1. NaCaLuH6 (P-6), +0.8% (11-20) biaxial strain: PBEsol (remark: doubtful) directionally averaged hole effective mass (harmonic mean) 1.282 mₑ
2. Ge3Si3C8 (R3m): PBEsol directionally averaged hole effective mass (harmonic mean) 0.529 mₑ
3. MgZnAsH (R-3m): r²SCAN directionally averaged hole effective mass (harmonic mean) 0.853 mₑ
4. C18H10Cl2O2S2 (P-1): rVV10 directionally averaged hole effective mass (harmonic mean) 5.569 mₑ
5. C22H8NiO6S12 (P21/c), external pressure of 3 GPa: rVV10 (remark: doubtful: the cell isn't fully relaxed) directionally averaged hole effective mass (harmonic mean) 1.333 mₑ
6. SnPtS4 (P2/m): SOGGA directionally averaged hole effective mass (harmonic mean) 0.878 mₑ
7. C3H9ClSn (P21/m): mBJ (remark: doubtful) directionally averaged hole effective mass (harmonic mean) 5.834 mₑ
8. MgCdZn2O4 (R3m), +1% (11-20) biaxial strain: SCAN directionally averaged hole effective mass (harmonic mean) 0.733 mₑ
9. C12H36Cl12O6S6Tc3 (P-1): LDA (remark: doubtful) directionally averaged hole effective mass (harmonic mean) 6.438 mₑ
10. Mg2Cd3S3Se2 (Imm2), [001] axis strained uniaxially by +0.5%: PBEsol directionally averaged hole effective mass (harmonic mean) 0.429 mₑ, E_strained − E_unstrained 0.041 meV/atom, uniaxial normal stress (compression negative) 0.121 GPa
11. ZrPt2Se6 (C2/m): r²SCAN+D3(BJ) directionally averaged hole effective mass (harmonic mean) 0.646 mₑ
12. CsAuS2 (Cmcm): LDA directionally averaged hole effective mass (harmonic mean) 1.093 mₑ